Computed values

At the LDA level, wurtzite ZnS with Mg on 4.17% of the cation sites (stress-free, one quasi-random Zn46Mg2S48 cell) (remark: not checked against measurements) shows a static dielectric constant perpendicular to c at fixed strain of 8.41, a static relative permittivity εr along c at constant strain of 8.91, an electronic dielectric constant in the basal plane of 5.99 and an out-of-plane optical dielectric constant (parallel to c) of 6.12.

At the HSE06 level, wurtzite-structure GaN with 25% of its cation sites occupied by Cr (stress-free, one quasi-random Ga36Cr12N48 cell) (remark: not checked against measurements; an electronic state is unsure) shows a static dielectric constant perpendicular to c at fixed strain of 16.88 and a static relative permittivity εr along c at constant strain of 12.13.

According to r²SCAN+rVV10, wurtzite-structure ZnO with 25% of its cation sites occupied by Ca ((0001) film at +3% biaxial strain, one quasi-random Zn36Ca12O48 cell) (remark: not checked against measurements) has a static dielectric constant perpendicular to c at fixed strain of 9.01 and a static relative permittivity εr along c at constant strain of 11.44.

According to PBEsol, wurtzite-structure GaN containing 8.33 at.% strontium and 8.33 at.% tin relative to total cations (stress-free, one quasi-random Ga40Sr4Sn4N48 cell) (remark: not checked against measurements) has a static dielectric constant perpendicular to c at fixed strain of 11.44 and a static relative permittivity εr along c at constant strain of 12.81.

At the LDA level, wurtzite-structure GaN containing 8.33 at.% strontium and 8.33 at.% hafnium relative to total cations (stress-free, one quasi-random Ga40Sr4Hf4N48 cell) (remark: not checked against measurements) shows a static dielectric constant perpendicular to c at fixed strain of 11.00 and a static relative permittivity εr along c at constant strain of 12.88.

According to r²SCAN+rVV10, wurtzite Zn0.67Mg0.33O with Se on 4.17% of the anion sites (stress-free, one quasi-random Zn32Mg16O46Se2 cell) (remark: not checked against measurements) has a static dielectric constant perpendicular to c at fixed strain of 7.59 and a static relative permittivity εr along c at constant strain of 8.77.

According to r2SCAN, wurtzite-structure GaN containing 12.5 at.% magnesium and 4.17 at.% tungsten relative to total cations (stress-free, one quasi-random Ga40Mg6W2N48 cell) (remark: not checked against measurements) has a static dielectric constant perpendicular to c at fixed strain of 10.44 and a static relative permittivity εr along c at constant strain of 12.15.

According to HSE06, wurtzite-structure ZnO containing 25 at.% sodium and 25 at.% aluminum relative to total cations (stress-free, one quasi-random Zn24Na12Al12O48 cell) (remark: not checked against measurements) has a static dielectric constant perpendicular to c at fixed strain of 8.70 and a static relative permittivity εr along c at constant strain of 8.67.